PBE run on C8 Si7 Ta1 (#156) finished: formation energy = -0.17 eV per atom
MACE-MPA-0 (machine-learned potential) run on HgZnTe2 (P3m1) finished: formation energy = -0.32 eV per atom